First-principles data

crystal  space group  case  theory  remark  formation energy E$_{f}$ [eV]
Tl$_{2}$Cu$_{2}$SnSe$_{4}$  Fmm2, #42  neutral Sn$_{Se}$ defect (site 1 of 2), 36-atom simulation cell, with respect to the elemental phases  HSE  doubtful: it includes the strain energy of another functional's geometry  2.1
NaBa$_{2}$Ta$_{3}$O$_{9}$  P$\bar{3}$m1, #164  neutral B$_{i}$ defect, 30-atom simulation cell, with respect to the elemental phases  HSE  doubtful: it includes the strain energy of another functional's geometry  3.6
Sn$_{2}$PtS$_{4}$Se$_{2}$  -  neutral Va$_{Se}$ defect (next to 1 Pt and 2 Sn) in a sheet, 27-atom simulation cell, with respect to the elemental phases  SCAN+rVV10  doubtful: it includes the strain energy of another functional's geometry  1.8
InGa$_{3}$Al$_{3}$Sb$_{7}$  P1, #1  neutral O$_{i}$ defect, 28-atom simulation cell, with respect to the elemental phases  DFT-LDA  -  -2.2
ZrGe$_{2}$Si$_{3}$N$_{8}$  Cc, #9  neutral Si$_{Ge}$ defect (site 1 of 2), 28-atom simulation cell, with respect to the elemental phases  DFT-LDA  doubtful: it includes the strain energy of another functional's geometry  -2.3
ZrF4  -  neutral F vacancy in a sheet, 40-atom cell, Zr-rich  optB88-vdW  doubtful: it includes the strain energy of another functional's geometry  1.2
Gd$_{5}$Sb$_{3}$  P6$_{3}$/mcm, #193  neutral Sb$_{i}$ defect, 32-atom cell, Gd-rich growth conditions  r²SCAN  -  0.9
LaAlTa$_{2}$O$_{8}$  Cm, #8  neutral Va$_{O}$ defect (site 4 of 8), 48-atom simulation cell, with respect to the elemental phases  SCAN+rVV10  doubtful: it includes the strain energy of another functional's geometry  7.2
ScHf$_{5}$N$_{6}$  C2/m, #12  neutral Sc$_{Hf}$ defect (site 2 of 3), 36-atom simulation cell, with respect to the elemental phases  r2SCAN+SOC  doubtful: it includes the strain energy of another functional's geometry  -1.0
Sc4Sn3  I-43d  neutral Sn vacancy, 28-atom cell, Sn-rich  r²SCAN  -  3.3
ordered AlAs$_{0.75}$Sb$_{0.25}$  P3m1, #156  neutral As$_{Sb}$ defect (site 2 of 2), 64-atom simulation cell, with respect to the elemental phases  r2SCAN+D3(BJ)-ATM+SOC  doubtful: it includes the strain energy of another functional's geometry  -0.9
YWO4  Cmmm  neutral W-on-Y antisite, 24-atom cell, from the pure elements  r²SCAN  -  6.2